Simulation summary

Formula	Case	Method	Remark	Free energy of reaction ΔG$_r$ (T = 25 °C) [kJ mol⁻¹]
H$_2$O + Y(OH)$_2$(OYF(OH)(H$_2$O))(H$_2$O) → YF(OH)$_2$(H$_2$O) + Y(OH)$_3$(H$_2$O) in aqueous solution	in pure water, 1 M undissociated molecules, continuum solvation only	DLPNO-CCSD(T)/CBS//B3LYP-D4 plus ωB97M-V/SMD solvation	checked against only a few measurements	39.9
the aqueous reaction HCl + Si(OH)3(OB(OH)2) → BCl(OH)2 + Si(OH)4	undissociated molecules at 1 mol/L in pure water, no explicit solvent	r²SCAN-D4/SMD//B3LYP-D4	checked against only a few measurements	23.7